Simulation summary

With r2SCAN, we obtain for triclinic (H$_{3}$O)Li$_{2}$(HSO$_{4}$)(SO$_{4}$)·H$_{2}$O (space group P1, #1) a calculated band gap of 6.55 eV.

Calculations on tetragonal ScCrFeSi$_{2}$ (space group P4/nmm, #129) with r2SCAN yield a calculated band gap of 0.00 eV.

With HSE06, we obtain for Na2PdH4 (space group I4/mmm) a calculated band gap of 3.46 eV.

Calculations on tetragonal TlAlF$_{6}$ (space group P4$_{1}$22, #91) with DD-r²SCANH with spin-orbit coupling yield a calculated band gap of 9.10 eV.

Calculations on KMo2Br7 (space group Cmcm) with r²SCAN+rVV10 yield a calculated band gap of 1.74 eV.

Calculations on rutile (TiO$_{2}$) with an optimally tuned hybrid yield a calculated band gap of 3.39 eV. Experiment gives it a band gap of 3.0 eV (rutile, bulk).

With r²SCAN+D3, we obtain for orthorhombic Ti$_{2}$N$_{2}$BrCl (space group Pmmn, #59) a calculated band gap of 0.49 eV.

Calculations on tetragonal Rb$_{2}$CdSi$_{4}$S$_{10}$ (space group I$\bar{4}$, #82) with HSE06 yield a calculated band gap of 4.43 eV.

Calculations on monoclinic LiAuI$_{3}$Br (space group Pc, #7) (nonmagnetic calculation) with r²SCAN+rVV10 yield a calculated band gap of 0.77 eV.

With r2SCAN, we obtain for triclinic Na$_{4}$PbO$_{4}$ (space group P$\bar{1}$, #2) a calculated band gap of 1.81 eV.

With r2SCAN, we obtain for Na2BN2 (space group Immm) a calculated band gap of 0.61 eV.

Calculations on cubic Mo$_{4}$Co$_{2}$N (space group Fd$\bar{3}$m, #227) with r2SCAN yield a calculated band gap of 0.00 eV.

Calculations on SrPdF4 (space group P42/mmc) with HSE06 yield a calculated band gap of 2.53 eV.

Calculations on CsPtHg3 (space group Pm-3m) with r²SCAN+rVV10 yield a calculated band gap of 0.00 eV.

Calculations on Mn6Fe6Si5 (space group I4/mmm) with PBE yield a calculated band gap of 0.00 eV.

Calculations on rhombohedral In$_{4}$BrCl$_{3}$ (space group R3, #146) with r²SCAN+rVV10 yield a calculated band gap of 1.67 eV.